{"formula": "CaNiSi", "sg": "P4/nmm", "xc": "r²SCAN", "net magnetic moment μ [μ_B/atom]": 0.0}